Computed values

[DFT (r2SCAN)] La3GdO4Cl4 in Pmm2: formation energy = -3.47 eV per atom
[DFT (r2SCAN)] titanium phosphide in P6_3/mmc: volume = 15.5 Å³ per atom